Calculated properties

DFT (r2SCAN) gives D022 titanium trialuminide in I4/mmm a root-mean-square Fermi velocity of 5.45 10⁵ m/s and a ratio of the middle to the lowest plasma frequency of 1.1.
DFT (r2SCAN) predicts that B₃Be₃LuZr₂ in P6̄m2 has a formation energy of -0.52 eV per atom.
r2SCAN+rVV10 gives Li3Bi3Se2S4 in C2/m a density of 5.83 g/cm³, an energy above competing phases of 11 meV/atom and a cohesive energy of 3.36 eV/atom.
r2SCAN+rVV10 predicts that AgCrKO₄ in P6₃ has a formation energy of -1.63 eV per atom.
r2SCAN+rVV10 gives cotunnite-type PbBr2 in Pnma a hole mass in the heaviest direction of 3.11 mₑ, a holes' distance to the next band at their edge of 0.06 eV, an electrons' least distance to the next band, among the states near their edge of 0.00 eV, a holes' least distance to the next band, among the states near their edge of 0.00 eV, a mean mass of the heavier carrier of 1.85 mₑ and a ratio of the heavier carrier's mean mass to the lighter one's of 2.36.
r2SCAN+rVV10 gives BaSrPb in Pnma a volume of 41.5 Å³ per atom.
r2SCAN+rVV10 gives MoSeS (molybdenum sulfide selenide) in P3̄m1 a density of 5.87 g/cm³, an energy above competing phases of 16 meV/atom and a cohesive energy of 4.78 eV/atom.
r2SCAN+rVV10, for the best-conducting or the mean polarisation gives IrPd₂Te₆ in P3̄1m (remark: above a zero of ε1 at 4.94 eV that is too damped to count) an energy of the lowest plasmon for the best-conducting or the mean polarisation of 19.22 eV.
Boltzmann equation in PET-MAD, on a structure that the potential relaxed and DFT didn't predicts that Br₅LaSr in P2₁/c (temperature: 300) has a share of the lattice thermal conductivity that is tunnelling between modes at 300 K by the Boltzmann equation in a learned potential of 42 %, a share of the heat-carrying phonons' scattering that is by four-phonon collisions at 300 K by the Boltzmann equation in a learned potential of 10 % and a free path beyond which half of the heat is carried at 300 K by the Boltzmann equation in a learned potential of 9.3 nm.
DFT (r2SCAN) predicts that NiSi₆ in P3̄m1 has a volume of 16.6 Å³ per atom.
DFT (r2SCAN) gives dolomite-type BaTi(BO3)2 in R-3 an electronic permittivity of 3.82, a lowest optical vibration at Γ of 89 cm⁻¹, a highest vibration at Γ, with the longitudinal shift of 1404 cm⁻¹ and a mean frequency of the polar vibrations of 145 cm⁻¹.
DFT (r2SCAN) predicts that Ba3SnN in Pm-3m has a root-mean-square Fermi velocity of 2.83 10⁵ m/s.